Calculated properties

At the BLYP level, orthorhombic La2MnCoSiGe [Pmm2, orthorhombic] (SL with (m, n) = (1, 1)) shows a largest spin moment on one atom of 0.767 μB.
At the PBE level, orthorhombic Ti2CoRuPt2Cu2 [Pmmm, orthorhombic] (SL with (m, n) = (1, 1)) shows a largest spin moment on one atom of 0.000 μB.
According to PBEsol, tetragonal TmFe2Ge2 [I4/mmm, tetragonal] has a largest spin moment on one atom of 1.321 μB.
At the PBE level, tetragonal TaTiCo4Al2 [P4/mmm, tetragonal] (SL with (m, n) = (1, 1)) (remark: doubtful) shows a largest spin moment on one atom of 0.000 μB and a spin polarisation near the Fermi level of 2.74 %.
According to PBE, PtNiCu [P3m1] has a largest spin moment on one atom of 0.568 μB.
At the optB88-vdW level, tetragonal Co2NiPtGe2Si2 [P4mm, tetragonal] (SL with (m, n) = (2, 2)) shows a largest spin moment on one atom of 0.276 μB.
According to PBE+U, orthorhombic manganous sulfate [Cmcm, orthorhombic] has a largest spin moment on one atom of 4.697 μB. Experimentally, MnSO4 (Cmcm) has an ordered moment of 4.8 μB (orthorhombic, for Mn, 4.2 K).
According to PBE, cubic BaSrMnWO6 [F-43m, cubic] (SL with (m, n) = (1, 1)) has a largest spin moment on one atom of 4.124 μB.